| formula | symmetry | system | functional | remark | result |
|---|---|---|---|---|---|
| hcp cadmium | - | - | vdW-DF-C09 | - | density of states N(E) averaged over approximately E$_F$ ± 0.2 eV 0.264 states/eV per atom; avg. Fermi velocity v$_F$ 12.23 10⁵ m/s |
| AgHfSi$_2$ | P4/nmm | - | LAK | - | density of states N(E) averaged over approximately E$_F$ ± 0.2 eV 0.346 states/eV per atom |
| NiPtGeSi | P4mm | +4.5% equibiaxial strain in (010) | r²SCAN+rVV10 | - | density of states N(E) averaged over approximately E$_F$ ± 0.2 eV 0.294 states/eV per atom |
| InH$_2$F | P4/mmm | uniaxially strained by +1.5% along [001], zero transverse strain | LDA | - | density of states N(E) averaged over approximately E$_F$ ± 0.2 eV 0.071 states/eV per atom; total energy per atom referenced to zero strain 2.606 meV/atom; applied uniaxial stress (σ > 0 for tension) 3.557 GPa |
| NiPtSi$_2$ | Pmn2$_1$ | +4.5% biaxial (010) strain at constant perpendicular cell length | PBEsol | - | density of states N(E) averaged over approximately E$_F$ ± 0.2 eV 0.368 states/eV per atom; total energy per atom referenced to zero strain 59.58 meV/atom; mean in-plane stress σ$_∥$ (positive = tensile) 14.10 GPa |
| RuWN$_2$ | P3m1 | at 10 GPa | PBE+rVV10L | - | density of states N(E) averaged over approximately E$_F$ ± 0.2 eV 0.579 states/eV per atom |
| CuAu$_3$ | Pm-3m | - | LDA | doubtful | density of states N(E) averaged over approximately E$_F$ ± 0.2 eV 0.312 states/eV per atom |
| beta-tin | I4$_1$/amd | +2% equibiaxial strain in (001) | PW91 | - | density of states N(E) averaged over approximately E$_F$ ± 0.2 eV 0.531 states/eV per atom; avg. Fermi velocity v$_F$ 12.10 10⁵ m/s; total energy per atom referenced to zero strain 7.002 meV/atom; mean in-plane stress σ$_∥$ (positive = tensile) 1.773 GPa |
| InAg | P3m1 | uniaxially strained by +1.6% along [0001], zero transverse strain | LDA | doubtful | density of states N(E) averaged over approximately E$_F$ ± 0.2 eV 0.341 states/eV per atom |
| HgPb | P-6m2 | - | PBEsol | - | density of states N(E) averaged over approximately E$_F$ ± 0.2 eV 0.409 states/eV per atom |
| marcasite FeTe2 | Pnnm | - | PBEsol | doubtful | density of states N(E) averaged over approximately E$_F$ ± 0.2 eV 0.112 states/eV per atom |
| PtPdAsI | P3m1 | - | r²SCAN | - | density of states N(E) averaged over approximately E$_F$ ± 0.2 eV 0.624 states/eV per atom |
| BiAuH$_4$ | Cmmm | at 3 GPa | LDA (VWN) | - | density of states N(E) averaged over approximately E$_F$ ± 0.2 eV 0.218 states/eV per atom |
| tantalum ditelluride | R-3m | - | LDA (VWN)+SOC | - | density of states N(E) averaged over approximately E$_F$ ± 0.2 eV 0.675 states/eV per atom; avg. Fermi velocity v$_F$ 4.623 10⁵ m/s |
| B2 ZrRu | Pm-3m | in the CuZr lattice | WC | - | density of states N(E) averaged over approximately E$_F$ ± 0.2 eV 0.298 states/eV per atom; avg. Fermi velocity v$_F$ 6.423 10⁵ m/s |
| half-Heusler BiCuMg | - | +0.75% equibiaxial strain in (110) | revPBE | - | density of states N(E) averaged over approximately E$_F$ ± 0.2 eV 0.195 states/eV per atom; avg. Fermi velocity v$_F$ 7.607 10⁵ m/s |